Crystal  Space group  Theory  Remark  Result
MgO  -  r2SCAN+rVV10  -  EST (hole) 0.31 eV; self-trapped hole (STH) level above Ev 1.06 eV
orthorhombic Sr₂P₂O₇  Pnma, orthorhombic  r2SCAN+rVV10  -  EST (hole) 0.826 eV; self-trapped hole (STH) level above Ev 2.27 eV
monoclinic MgTeO₄  P2₁/c, monoclinic  DFT (r2SCAN)  -  EST (hole) 0.51 eV; self-trapped hole (STH) level above Ev 1.65 eV
rhombohedral CaHfN₂  R-3m, rhombohedral  r2SCAN+rVV10  no self-trapped carrier was found  EST (hole) 0.00 eV
orthorhombic Ga₂SiSe  Pna2₁, orthorhombic  DFT (r2SCAN)  no self-trapped carrier was found  EST (hole) 0.00 eV
orthorhombic BaZn₂O₃  Cmc2₁, orthorhombic  DFT (r2SCAN)  -  EST (hole) 0.058 eV; self-trapped hole (STH) level above Ev 0.87 eV
tetragonal Ga₂SiTe  I-42d, tetragonal  DFT (r2SCAN)  no self-trapped carrier was found  EST (hole) 0.00 eV
rhombohedral Ca₄ZnO₅  R-3m, rhombohedral  r2SCAN+rVV10  -  EST (hole) 0.489 eV; self-trapped hole (STH) level above Ev 1.42 eV
CaCd2Te3  Cc  r2SCAN+rVV10  no self-trapped carrier was found  EST (hole) 0.00 eV
luzonite-type In₀.₂₅Ga₀.₇₅P  -  DFT (r2SCAN)  no self-trapped carrier was found  EST (hole) 0.00 eV
AgMg2AlS4  Pmn21  DFT (r2SCAN)  -  EST (hole) 0.14 eV; self-trapped hole (STH) level above Ev 0.50 eV
cubic KTaO₃  Pm-3m, cubic  DFT (r2SCAN)  -  EST (hole) 0.33 eV; self-trapped hole (STH) level above Ev 1.26 eV; O-centered hole polaron level depth 1.26 eV
monoclinic Cu₂Al₂Te₃Se  C2, monoclinic  r2SCAN+rVV10  no self-trapped carrier was found  EST (hole) 0.00 eV
Zn2TaN3  Cmc21  r2SCAN+rVV10  no self-trapped carrier was found  EST (hole) 0.00 eV
orthorhombic CdAlSbS  Pca2₁, orthorhombic  DFT (r2SCAN)  no self-trapped carrier was found  EST (hole) 0.00 eV
NaGaSiO4  Pna21  DFT (r2SCAN)  -  EST (hole) 0.86 eV; self-trapped hole (STH) level above Ev 2.20 eV; O-centered hole polaron level depth 2.20 eV